Crystal & Space group & System & Functional & Calculated bandgap energy [eV] \\
\hline
CS2 & P42/mnm & at 3 GPa & vdW-DF2 & 2.17 \\